{"formula": "cubic antiperovskite Ca3SnO", "case": "uniaxial [111] strain of -4.5%, laterally clamped", "xc": "rev-vdW-DF2", "lowest optical phonon at the zone centre (negative if imaginary) [cm⁻¹]": 115.9}
{"formula": "AlB5N6", "sg": "#156", "xc": "DFT-LDA", "calculated smallest direct gap [eV]": 4.734}
{"formula": "MgTlI3", "sg": "#11", "xc": "r2SCAN+rVV10+SOC", "formation energy [eV/atom]": -1.19}
{"formula": "Cu3AuAg", "sg": "#15", "xc": "EAM (force field)", "bulk modulus [GPa]": 120}
{"formula": "anti-ReO3 Cu3N", "case": "+1.5% [111] uniaxial strain", "xc": "r2SCAN+rVV10", "energy relative to the unstrained cell [meV/atom]": 0.529, "uniaxial stress, positive in tension [GPa]": 0.853}
{"formula": "CdZn2S3", "sg": "I-4m2", "case": "+2.25% biaxial strain in the (001) plane", "xc": "AM05+U", "hole mass (harmonic mean over directions) [m_e]": 0.385}
{"formula": "MgHfSiO5", "sg": "#9", "case": "P = 8 GPa", "xc": "GGA-PBEsol", "static dielectric constant": 10.7}
{"formula": "Sr3PbSe4", "sg": "#123", "xc": "HSE06 hybrid DFT", "calculated smallest direct gap [eV]": 1.773}
{"formula": "PF3", "sg": "#40", "case": "P = 2 GPa", "xc": "r2SCAN+D3(BJ)", "calculated smallest direct gap [eV]": 6.255}
{"formula": "NaBaAgSnS4", "sg": "#82", "xc": "DD-PBE0+SOC", "calculated band gap [eV]": 2.55}
{"formula": "TiGaN2", "sg": "#160", "xc": "r2SCAN meta-GGA", "lowest optical phonon at the zone centre (negative if imaginary) [cm⁻¹]": 95.45}
{"formula": "chalcopyrite MgSnP2", "xc": "PET-OMAD-S (machine-learned potential)", "highest zone-centre vibration of the computed cell [cm⁻¹]": 357.0}
{"formula": "WNi2Au", "sg": "#123", "case": "fixed WNi2Cu cell", "xc": "r2SCAN meta-GGA", "mean distance to the nearest neighbour [Å]": 2.521, "mean distance from the Au site to its 12 nearest neighbours [Å]": 2.596}
{"formula": "K2Na2TiTe4", "sg": "#21", "case": "+2% (100) biaxial strain, out-of-plane dimension fixed", "xc": "HSE06 hybrid DFT", "calculated smallest direct gap [eV]": 2.276, "energy relative to the unstrained cell [meV/atom]": 1.558, "mean in-plane stress, positive in tension [GPa]": 0.288}
{"formula": "BaSrCrTaO6", "sg": "#216", "xc": "Hartree-Fock", "remark": "not the ground state", "magnetic moment [μB/atom]": 0.30}
{"formula": "Mo2RuIr5Al4", "sg": "I4/mmm", "case": "+0.8% uniaxial strain along [100]", "xc": "r2SCAN meta-GGA", "lattice constant c [Å]": 19.79, "density [g/cm³]": 13.61, "mean distance to the nearest neighbour [Å]": 2.588, "shortest distance from Al to its first shell of neighbours [Å]": 2.538, "longest distance from Al to its first shell of neighbours [Å]": 3.024, "mean transverse strain [%]": -0.215}